Within PET-MAD-S 1.6 (machine-learned potential), Ge substituting for Bi (9-fold site) in Ca5Bi3O [Fmmm] (1 in 12) is found to have a substitution energy of 0.73 eV.
Iodine incorporated on the tellurium sublattice (ITe) (next to 2 Cd and 2 Zn) in orthorhombic ordered Cd0.75Zn0.25S0.5Te0.5 [Pmm2, No. 25] (1 in 8) was studied in r2SCAN+D4+SOC (remark: doubtful: it includes the strain energy of another functional's geometry), where its substitution energy equals 0.91 eV.